| Crystal | Symmetry | System | Theory | Remark | Result |
|---|---|---|---|---|---|
| Cu5Ni4Ti | #123 | in the unit cell of TiNi4Al5 | mBEEF | doubtful: the cells may be in different spin or electronic states, so their differences needn't come from the stated change | total magnetic moment per atom 0.28 μB per atom |
| GaBN2 | #187 | - | MACE-MPA-0 (machine-learned potential) | doubtful: it includes the strain energy of another functional's geometry | formation energy per atom 0.09 eV atom⁻¹ |
| CuPN2 | I-42d | -2.4% biaxial strain in the (001) plane | PET-MAD-S 1.6 (machine-learned potential) | - | E_strain 10.21 meV atom⁻¹; mean in-plane stress σ_∥ (positive = tensile) -7.363 GPa |
| SnInMgSb | #99 | [001] axis strained uniaxially by +1.5% | r²SCAN | doubtful | density of electronic states g(E) within roughly 0.2 eV on either side of the Fermi level 0.360 states/eV per atom; Fermi-surface average of v_F 9.980 10⁵ m/s |
| mercury tetraborate | #63 | - | SevenNet-0 (machine-learned potential) | - | G_H 88.80 GPa; E_VRH 230.0 GPa; ν (Hill average) 0.295; polycrystalline P-wave velocity 7.296 km s⁻¹; transverse wave speed c_T in a polycrystalline solid 3.933 km s⁻¹; Debye temperature Θ_D from the average sound velocity 638.6 K |
| Ni2Ca3O6 | #167 | - | GGA-PBEsol | - | largest local magnetic moment (spin contribution) 1.479 μB |
| Sn2CoCu3Ag2 | #6 | - | PET-OMat-S (machine-learned potential) | - | average volume per atom 15.8 Å3/atom |
| PbGe3 | P-4m2 | +1% biaxial strain in the (110) plane | MGGAC | - | density of electronic states g(E) within roughly 0.2 eV on either side of the Fermi level 0.024 states/eV per atom |
| C30H12O4 | #2 | at 8 GPa | r2SCAN+rVV10 | - | harmonic average of the effective mass of holes over crystal directions 0.886 mₑ |
| Mo3W2Ta3 | #47 | - | r²SCAN | doubtful: two programs disagree under PBEsol | real part of the complex refractive index at 589 nm 3.239; extinction coefficient k at 589 nm 3.235; extinction coefficient k at 193 nm 3.424 |
| Rh2Ru2WNb | #44 | - | r²SCAN | - | average volume per atom 15.1 Å3/atom |
| Ru3VNbSi2 | #160 | - | r²SCAN | - | formation energy per atom -0.63 eV atom⁻¹ |
| Al4GaInSb4P2 | #8 | - | r²SCAN | - | a 22.07 Å; unit cell dimension b 4.235 Å; length of lattice vector c 7.366 Å; density 4.305 g/cm^3; mean NN distance 2.522 Å; β (conventional cell) 109.5 deg |
| Pt2Ta3ZrGe4 | #2 | - | SG4 | - | density of electronic states g(E) within roughly 0.4 eV on either side of the Fermi level 0.384 states/eV per atom |
| Li4Y4Se3STe4 | #6 | - | r²SCAN | - | formation energy per atom -1.71 eV atom⁻¹ |
| diindium selenide | #42 | - | HSE | - | density of electronic states g(E) within roughly 0.2 eV on either side of the Fermi level 0.200 states/eV per atom; Fermi-surface average of v_F 7.867 10⁵ m/s |
| PbMgKCs | #11 | - | SCAN | - | average volume per atom 43.9 Å3/atom |
| h-Al2Ti | - | - | PBEsol+DMFT | - | maximum long-time d-shell magnetic moment in the paramagnetic phase 0.109 μB; maximum instantaneous local moment of a d shell 1.650 μB; quasiparticle mass enhancement 1.152 |
| Zr3ReAl3Si2 | P-62m | +2% uniaxial strain along [0001] | PET-OMAD-S (machine-learned potential) | - | average volume per atom 17.1 Å3/atom |
| Nb5LaK2O15 | #127 | - | AM05 | - | harmonic average of the effective mass of holes over crystal directions 2.282 mₑ |
| Hf2N2O | #139 | - | GGA-PBEsol | - | mean electronic dielectric constant ε_∞ 5.465; static refractive index n(0) averaged over directions 2.338 |
| MnPtO2 | #166 | - | PBEsol+DMFT | - | theoretical band gap E_g 0.00 eV |
| AgMoCa2O6 | #12 | - | GGA-PBEsol | - | formation energy per atom -2.14 eV atom⁻¹ |
| GaSiSbN4 | #146 | - | DD-RSH-CAM | - | theoretical band gap E_g 3.54 eV |